DFT results

Formula	Case	Theory	Remark	Shortest distance across the vacancy, Ta-Ta [Å]
C vacancy in a stack of monoclinic HfO2(001) between TaC(001) electrodes	4.4 Å inside the electrode from interface 1, at a site bonded to 6 Ta, 7.5×10¹³ per cm²	r2SCAN meta-GGA	one site in one model	3.22